Simulation summary

At the r²SCAN level, WRh4Pt4 (I4/mmm) shows a NN Pt–Pt separation of 2.68 Å and a minimum W–Rh interatomic distance of 2.71 Å. According to r2SCAN+U, Fe2AlO2(BO3) (Pbam) has a net spin moment of 0.44 Bohr magnetons per atom. At the r²SCAN level, SrRh2Bi2 (P21/m) shows a formation enthalpy of -0.47 eV/atom. According to r²SCAN, YPd4In2Al (R-3m) has a 5p orbital population per In atom (occupied states) of 2.2, an In 5p-band center vs. E_F (occupied states) of -3.23 eV, a 3p orbital population per Al atom (occupied states) of 2.0 and an Al 3p-band center vs. E_F (occupied states) of -4.06 eV.